Simulation summary

Task: estimate the DFT-r2SCAN result for Co1 Cu1 Pd1 Pt1 (space group Pmmm, orthorhombic).
Answer: magnetization M 0.7 μB per atom

Q: What does SOGGA11 give for Mn2 Ni3 (space group R-3m, rhombohedral) (remark: doubtful: the run may have ended in a false, metastable or unconverged electronic or spin state)?
A: The magnetization M is 0.0 μB per atom.

Task: estimate the r2SCAN-L result for Fe1 P2 Ru1 (space group P2_1/m, monoclinic) (under biaxial strain of +1% in the (001) plane, other dimensions fixed).
Answer: magnetization M 0.1 μB per atom

Task: estimate the DFT (LDA) result for Cr1 Fe2 P4 Ru1 (space group Pm, monoclinic).
Answer: magnetization M 0.2 μB per atom

Task: estimate the r2SCAN+rVV10 result for Br2 Cu1 Fe1 I2 (space group P1, triclinic) ((010)-plane biaxial strain: +2%) (remark: doubtful: it relaxed to a cell whose proportions differ from the given one's by over 8%).
Answer: magnetization M 0.0 μB per atom

Q: What does DFT-r2SCAN give for Ce1 Ru2 Sb2 (space group I4/mmm, tetragonal)?
A: The magnetization M is 0.2 μB per atom.

Task: estimate the rVV10 result for Cl4 I2 Ni1 V1 (space group C2/m, monoclinic).
Answer: magnetization M 0.4 μB per atom

Q: What does DFT-PBEsol give for Mn2Mo2Cr3Ru (space group Pmmm) (at 6 GPa) (remark: doubtful)?
A: The magnetization M is 0.3 μB per atom.

Task: estimate the HLE17 result for Nd1 Pd2 Sn2 (space group I4/mmm, tetragonal) ([100] axis strained by -3%, remaining dimensions unchanged).
Answer: magnetization M 0.9 μB per atom

When unstrained SrRuO3 (GdFeO3-type orthorhombic perovskite, Pnma) is measured, the saturation moment per atom is 0.32 μB (approximate).
Task: estimate the DFT-r2SCAN result for SRO (SrRuO3) (space group Imma, orthorhombic) ((010)-plane biaxial strain: -1%).
Answer: magnetization M 0.4 μB per atom

Task: estimate the vdW-DF-C09 result for PtCoNi (space group P3m1).
Answer: magnetization M 0.9 μB per atom

Q: What does DFT-HSE06 give for Ag1 Cu2 Mn1 Se4 (space group Fmm2, orthorhombic)?
A: The magnetization M is 0.2 μB per atom.